Computed values

MACE-MPA-0 (machine-learned potential) predicts that IrPdIn [#12] has a shear modulus (Hill average) of 51.75 GPa, a Young's modulus (Hill average) of 140.3 GPa, a Poisson's ratio (Hill average) of 0.355, a longitudinal speed of sound in a polycrystal of 4.079 km/s, a transverse speed of sound in a polycrystal of 1.933 km/s and an elastic Debye temperature of 254.2 K. PET-OMat-S (machine-learned potential) gives Co3IrGeSi3 [#146] a shear modulus (Hill average) of 83.88 GPa, a Young's modulus (Hill average) of 220.9 GPa, an elastic constant C11 of 309.4 GPa, an elastic constant C12 of 146.7 GPa, an elastic constant C13 of 137.0 GPa and an elastic constant C33 of 352.4 GPa.